- Hf3Zr2S3Se7 (P3m1, No. 156): MACE-MPA-0+D3(BJ) (machine-learned potential) lowest optical phonon frequency at Γ (imaginary shown as negative) 12.16 cm-1